* Pd3ScMg2 (space group P4/mmm): r2SCAN phonon contribution to the basal-plane electrical resistivity at 300 K 8.413 uOhm cm, c-axis ρ_e-ph at 300 K 6.447 uOhm cm, electron-phonon coupling constant λ 0.250, electron mean free path (EMFP) at 300 K 13.77 nm
* SnIn2MgAs4 (space group I-42m), +1.5% (001) biaxial strain: HSE06 calculated band gap E_g 0.69 eV
* In2LiNaO4 (space group I-4): r2SCAN average electronic part of the relative permittivity 3.558, polarization-averaged long-wavelength refractive index 1.886, signed birefringence (n_ε − n_ω) 0.067
* hafnium molybdate (HfMo2O8) (space group P-3m1), -3.6% (0001) biaxial strain: r2SCAN+D3(BJ) (remark: without LO-TO splitting) top zone-centre optical mode 1064 1/cm
* C49 hafnium disilicide, +1% (010) biaxial strain: LDA (VWN) DOS within ~0.2 eV of E_F 0.259 states/eV per atom
* SnNiNb (space group P63/mmc): PBEsol elastic tensor component C33 255.7 GPa, elastic tensor component C44 80.86 GPa, directionally averaged bare plasma frequency 2.690 eV, ħω_p,ab 2.414 eV, unscreened plasma frequency along c 3.171 eV, mean ρ_0 × λ over crystal directions 17.56 10⁻¹⁶ Ω m²
* Mg2SeTe (space group P3m1): r2SCAN average volume per atom 29.9 A^3/atom
* Zn2HgMgSe4 (space group P-4m2): PBEsol (remark: without LO-TO splitting) top zone-centre optical mode 314 1/cm
* Zr3N (space group P6322): r2SCAN average volume per atom 18.3 A^3/atom
* CaCo2SiGe (space group Fmm2): LDA DOS within ~0.4 eV of E_F 0.545 states/eV per atom
* GaZn2CuSr (space group Imm2): HSE12+SOC average volume per atom 20.2 A^3/atom
* H6O2ICl (space group R3m): PBEsol+D3(BJ) elastic tensor component C33 8.52 GPa, elastic tensor component C44 7.66 GPa, max. Γ phonon freq. (computed cell) 2864 1/cm, ν_VRH 0.267